formula; symmetry; system; theory; remark; ΔEf [eV]
ordered Ga0.25Al0.75P0.75As0.25; Cm, No. 8; neutral P vacancy (next to 2 Al and 2 Ga), (001) biaxial strain ε = -1% (indexed on the ordered crystal's axes), 32 atoms per cell, elemental reference states; PW91; doubtful: it includes the strain energy of another functional's geometry; 3.35